Computed values

HSE06 on r²SCAN geometries run on amorphous InGaZnO4 of low density (4.75 g/cm³), O atom (bonded to 2 In and 1 Ga; 3.12 Å from the defect) at an O vacancy holding one H (charge +1; as H on metal; the missing O was bonded to 2 In and 1 Ga; nearest metals Ga at 1.8 Å, In at 2.3 Å, In at 2.7 Å, Zn at 3.2 Å and In at 3.5 Å) (remark: such values missed their lab check; a learned potential made the glass) finished: ¹⁷O quadrupolar coupling constant C_Q = 5.68 MHz